First-principles data

Formula, System, Method, Remark, Result
bare Pt(111), "F atom (bonded to C; one of 6 alike) of intact adsorbed hexafluoroacetylacetone (enol), coverage 0.94 per nm²", RPBE ΔSCF on r2SCAN+rVV10 geometries, "its lab check passed, but had no case like this", "core-level F 1s binding energy (from the Fermi level, calibrated to one measured line) 686.77 eV"
amorphous HfO₂ surface at a coverage of 6.7 F atoms per nm², "surface F atom (bonded to Hf; accepting an H bond from O; 1.6 Å below the adsorbate-free surface's top heavy atom) beside intact adsorbed EtOH, adsorbed at a surface density of 0.84 × 10¹⁴ per cm²", HSE06 ΔSCF on r2SCAN+rVV10 geometries, "its lab check passed, but had no case like this; one small patch, and a learned potential made the glass; the surface is metastable, as it has a lower form; a bond of the surface opens", "core-level F 1s binding energy (from the vacuum level of the adsorbate-free surface, calibrated to one measured line) 690.79 eV"
Al₀.₂₅Ga₀.₇₅N grown pseudomorphically on GaN(0001), added F atom (bonded to 3 Ga at 2.19 Å; 1.6 Å into the GaN from the interface at the Ga face (0001) of GaN) at an N vacancy with added F (charge +2; 1.6 Å into the GaN from the interface at the Ga face (0001) of GaN) in a stack, r2SCAN ΔSCF on HSE06 geometries, atoms' shifts narrowly missed their lab check; one small model of the interface; the alloy is an ordered stand-in, "core-level F 1s binding energy (from the valence band maximum of GaN, calibrated to one measured line) 685.70 eV"
Ir(111) surface with a 1/4 ML (2×2) oxygen overlayer in fcc hollow sites, "F atom (bonded to Ti, and to Ir of the surface; F-Ti 2.08 Å, F-surface Ir 2.06 Å) of intact adsorbed TiF4, adsorbed at a surface density of 0.98 × 10¹⁴ per cm²", r2SCAN ΔSCF on r2SCAN+rVV10 geometries, "its lab check passed, but had no case like this; partly dissociated, with a bond stretched by over 18%; a bond of the surface opens", "core-level F 1s binding energy (from the Fermi level, calibrated to one measured line) 683.17 eV"
HfO2 on Si(001), added F atom (bonded to 1 Si at 1.61 Å; 0.9 Å into the amorphous HfO2 from the interface) at a Si dangling bond (backed by three Si) with added F (charge 0; 0.1 Å into the amorphous HfO2 from the interface) in a stack, r2SCAN ΔSCF on HSE06 geometries, atoms' shifts narrowly missed their lab check; one small model of the interface, "core-level F 1s binding energy (from the valence band maximum of Si, calibrated to one measured line) 685.28 eV"
amorphous HfO2 on amorphous InGa3Zn2O8, added F atom (bonded to 3 Hf at 2.20 to 2.31 Å; 2.1 Å into the amorphous HfO2 from the interface) at an O vacancy with added 2 F (charge 0; 1.4 Å into the amorphous HfO2 from the interface) in a stack, r2SCAN ΔSCF on HSE06 geometries, atoms' shifts narrowly missed their lab check; one small model of the interface; includes a wider rearrangement of the stack, "core-level F 1s binding energy (on a scale that puts the mean O 1s line of the amorphous HfO2 at 531 eV, calibrated to one measured line of each element) 686.51 eV"
amorphous SiO₂ with an orthorhombic Hf₀.₅Zr₀.₅O₂(100) overlayer, "added F atom (bonded to 1 Si at 1.68 Å, 1 Hf at 2.35 Å and 1 Zr at 2.37 Å; 0.2 Å into the orthorhombic Hf0.5Zr0.5O2 from the interface) at an O vacancy with added 2 F (charge +2; 0.3 Å into the orthorhombic Hf0.5Zr0.5O2 from the interface) in a stack", PBEsol ΔSCF on HSE06 geometries, atoms' shifts narrowly missed their lab check; one small model of the interface; the alloy is an ordered stand-in; the defect has rebonded away from its first site, "core-level F 1s binding energy (from the valence band maximum of orthorhombic Hf0.5Zr0.5O2, calibrated to one measured line) 686.21 eV"
amorphous InGaZnO₄ with 6.9 OH groups/nm², "F atom (in F4W; bonded to W; accepting an H bond from O; one of 3 alike) of the adsorbed product of the step O-H* + O-WF5* → (O)2WF4* + HF (earlier: WF6 binds at O-H and loses F as HF), adsorbed at a surface density of 0.86 × 10¹⁴ per cm²", PBEsol ΔSCF on r2SCAN+rVV10 geometries, "its lab check passed, but had no case like this; one small patch, and a learned potential made the glass; the surface is metastable, as it has a lower form; the product may have lower forms", "core-level F 1s binding energy (from the vacuum level of the adsorbate-free surface, calibrated to one measured line) 689.86 eV"